Calculated properties

Within r2SCAN+rVV10, the reaction Si-N + CH3OH → Si-OCH3 + H-N of one molecule with one Si-N bond in hydrogenated amorphous silicon carbonitride (a-SiCN:H, 39 at.% H, Si36N22C28H54 cell) (at one 1.77 Å bond picked for a low transition state, with the attacked Si bonded to 2 N and 2 C, and the leaving N to 1 H and 2 Si at angles of 116° and 118° to the bond) (remark: this method missed its lab check on reaction energies; the glass is a bond-switching model; the attacked bond doesn't fully break) is found to have a reaction Gibbs energy at 25 °C and 1 bar partial pressure of each gas of -0.16 eV, a reaction Gibbs energy at 400 °C and 1 bar partial pressure of each gas of 0.52 eV and a reaction Gibbs energy at 900 °C and 1 bar partial pressure of each gas of 1.39 eV.
a single gas-phase pair of neutral Cl and Cr atoms (lowest electronic state found, relative to the separate atoms) was studied in scalar-relativistic PBE0 (remark: not checked against measurements), where its potential energy of interaction with the atoms 0.5 Å apart equals 841.2 eV, its potential energy of interaction with the atoms 0.6 Å apart equals 495.6 eV, its potential energy of interaction with the atoms 0.7 Å apart equals 298.7 eV, its potential energy of interaction with the atoms 0.8 Å apart equals 176.0 eV, its potential energy of interaction with the atoms 0.9 Å apart equals 106.4 eV and its potential energy of interaction with the atoms 1 Å apart equals 68.01 eV.
Within RPBE, the Σ85 (760)[001] symmetric tilt grain boundary in fcc Cu (remark: the same calculation in r2SCAN missed its lab check; a lower structure may exist; may depend on the cell's size) is found to have a γ_GB of 0.384 J m-2.
A C atom (in C2H6B; bonded to 3 H and B) of reacted BMe3 (split into C2H6B (on Ir) and CH3 (on Ir)) on clean Ir(111) surface (coverage 0.98 per nm²) was studied in PBEsol ΔSCF on r2SCAN+rVV10 geometries (remark: its lab check passed, but had no case like this; other products may be lower), where its C 1s core-electron binding energy (CEBE) from E_F on a scale anchored to one measured line equals 282.96 eV.
Within r2SCAN+rVV10, H2O on clean In0.5Ga0.5As(110) (coverage 0.69 per nm², intact) (remark: this method missed its lab check; the alloy is an ordered stand-in) is found to have an adsorption energy E_ads (negative = exothermic) of -0.92 eV.
the antipolar Pbca polymorph of HfO2 co-substituted with gadolinium (6.25% of metal sites) and scandium (6.25% of metal sites) and compensated by oxygen vacancies (3.12% of oxygen sites) (stress-free, one quasi-random Hf28Gd2Sc2O62 cell) was studied in r2SCAN+rVV10 (remark: not checked against measurements; 4f levels left out), where its calculated energy band gap (counting any defect levels) equals 4.45 eV.
Within rev-vdW-DF2, an ordered monolayer of the phosphonic acid C2H7O3P (R-PO(OH)2 → RPO3H* + H*, R = ethyl, H* on a surface anion) on bare monoclinic HfO2(001) (3.79 molecules per nm², 1 per cell) is found to have an avg. no. of bonds to substrate of 3 per molecule and an average distance from the adsorbate's O to the surface Hf atoms it is bonded to of 2.29 Å.
An O atom (bonded to 1 In and 3 Zn; 2.60 Å from the defect) at interstitial H (charge +1; as a hydroxyl; nearest metals Zn at 2.3 Å, Ga at 2.4 Å, Zn at 2.8 Å, Zn at 2.9 Å and Zn at 3.1 Å) in low-density amorphous InGaZnO4 (5.53 g/cm³) was studied in DFT-r2SCAN (remark: such values missed their lab check; a learned potential made the glass), where its ¹⁷O quadrupole coupling constant (C_Q) equals -3.39 MHz and its quadrupolar asymmetry parameter η_Q equals 0.77.
Within DFT-HSE06, O interstitial in an O-enriched TaN(001)/a-SiO2/TaN(001) stack (+4.0 O/nm²) (2.1 Å from the electrode's outer plane at interface 2, 8.0×10¹³ per cm²) (remark: one site in one model) is found to have a ΔN_Bader of the electrode due to the defect (positive for electrons gained) of -0.82 and a Bader effective charge of the O atom (negative = electrons gained) of -0.96 e.
Interstitial Mg in zinc-blende AlAs (space group F-43m) (with the pure elements as reservoirs) was studied in rev-vdW-DF2 with HSE06 band edges (remark: a lower state may be missing; not checked against measurements), where its formation energy with the Fermi level at midgap equals 1.26 eV and its most stable charge state with the Fermi level at midgap equals 2 e.
Al-doped rutile TiO2 with 2 Al replacing Ti and 1 O vacancy per 8 formula units (lowest arrangement found, (101) film at -2% biaxial strain, space group P1, the ideal rutile cell's axes) was studied in PBEsol on r2SCAN+rVV10 geometries (remark: this method missed its lab check), where its ion-clamped dielectric constant in the a direction equals 5.71, its optical dielectric constant along the b axis equals 5.67 and its optical permittivity ε_∞ along c equals 6.53.
Within r2SCAN+rVV10, Pt_6 cluster adsorbed on Mo(110) (lowest flat-lying form) is found to have a minimum Pt-Pt interatomic distance in the cluster of 2.71 Å, a shortest distance to a surface Mo atom of 2.51 Å, a Q_Bader of the cluster of -4.24 e, a net Hirshfeld spin moment of the cluster of 0.0 μB and a cluster–support adhesion energy, E_adh (gas-phase cluster fixed in the adsorbed geometry as reference, positive for binding) of 30.16 eV.
Within HSE06 on r2SCAN geometries, an In atom (with a share of the trapped electrons; neighbours O at 2.10, 2.11 and 2.16 Å; nearest metal Zn at 2.65 Å; 2.86 Å from the defect) at interstitial H (charge -1; as a hydroxyl; nearest metals In at 2.6 Å, In at 2.8 Å, Zn at 2.8 Å, In at 2.9 Å and Zn at 3.0 Å) in amorphous oxide with a metal composition of In:Ga:Zn = 4:2:3 (remark: such values missed their lab check, which had only other elements; a learned potential made the glass; it may ionize in a larger cell; metals trap two of the electrons, and in HSE06 such forms are almost never as stable as charge +1) is found to have a QCC C_Q for In-115 of -271 MHz and a quadrupolar asymmetry parameter η_Q of 0.56.
Within DD-PBE0 on HSE06 geometries, C_{i} in 4H-SiC (4H polytype, charge +1, spin 1/2, about C1 symmetry, nucleus: Si with 4 C at 1.83 to 1.88 Å, 2.58 Å from the atom with the most spin, mean of 2 alike) is found to have a Voronoi spin population of the atom of 0.034 electrons.
Within HSE06 on r2SCAN+rVV10 geometries, an unsupported 8-cation-layer ZrO2 (112) slab cleaved from the tetragonal P42/nmc phase (indexed on a 3.6 × 3.6 × 5.2 Å cell, with 1 × (3 O replaced by 2 N) on each face per 37 Å² cell) (remark: not checked against measurements; it may have no barrier to the lower form; only metastable; the k-mesh can miss a band edge) is found to have a depth of the valence band maximum below the higher of the two surface vacuum levels of 5.89 eV, an IE (lower-E_vac face) of 5.70 eV, an electron affinity (EA) at the higher-vacuum-level face of 1.37 eV, an EA (lower-vacuum-level face) of 1.19 eV and a calculated energy band gap (counting any surface states) of 4.52 eV.
Within optB88-vdW//rev-vdW-DF2, the reaction Ru(PhEt)(chd)(g) + 22 O3(g) → Ru(s) + C6H6(g) + 8 CO2(g) + 22 O2(g) + 6 H2O(g) (PhEt: ethylbenzene, chd: 1,3-cyclohexadiene) (remark: this method missed its lab check, putting depositions too far uphill) is found to have a ΔE_elec of reaction of -76.03 eV, a reaction free energy ΔG(T = 200 °C, p_i = 1 bar for each gas) of -85.49 eV, a reaction free energy ΔG(T = 300 °C, p_i = 1 bar for each gas) of -87.53 eV and a reaction free energy ΔG(T = 400 °C, p_i = 1 bar for each gas) of -89.52 eV.